Simulation summary

| compound | symmetry | system | functional | volume [Å³ per atom] |
|---|---|---|---|---|
| HfZr$_{2}$CrC$_{4}$ | P1 | Cm ordering | MACE-MPA-0 (machine-learned potential) | 12 |